DFT results

Task: estimate the r2SCAN+rVV10 result for one H2 molecule on free-standing monolayer 1H-MoSe2 with a vacancy of one Mo and three of its Se neighbours (cut from the upper face) (dissociative adsorption, chemisorbed) (remark: the defect has reconstructed, with an atom moved to another site; one such state, which may not be the lowest).
Answer: height of its centre of mass above the sheet's mid-plane 0.49 Å, in-plane separation between the molecular center of mass (COM) and the center of the defect 1.88 Å, Bader charge of the molecule's atoms together -0.65 e, d_min(H_mol–Mo_sheet) 1.86 Å, H-H distance between the molecule's formerly bonded atoms 2.322 Å and maximum displacement d_max of any atom in the sheet 0.45 Å